When orthorhombic VCaO3 (bands: r2scan, kelvin: 600) is calculated with r2SCAN+DMFT on the frontier bands at 600 K, paramagnetic, the paramagnetic gap from DMFT on the frontier bands is 0.0 eV.

We ran r2SCAN+DMFT on the frontier bands at 600 K, paramagnetic on O3-TiNaO2 (bands: r2scan, kelvin: 600) and found that its paramagnetic gap from DMFT on the frontier bands is 1.3 eV and its long-lived local moment along one axis from paramagnetic DMFT on the frontier bands is 1 μB.